Calculated properties

According to r2SCAN+D3(BJ), an isolated sheet of PtSn<sub>2</sub>S<sub>6</sub> in C2/m, no. 12 (1-layer) has an IP of 6.61 eV.
According to TASK, the B<sub>3</sub>N<sub>2</sub>P(1 0 0) surface in I-4m2, no. 119 (6.9 Å thick layer) has an IP of 4.32 eV.
According to r2SCAN, the (001) surface of K2Na2ThO4 in C2/m (7.1 Å film) has an IP of 2.76 eV.
At the HSE06 level, the IrScO<sub>4</sub>(0 0 1) surface in P2<sub>1</sub>/c, no. 14 (3.5 Å thick layer) shows an IP of 7.05 eV.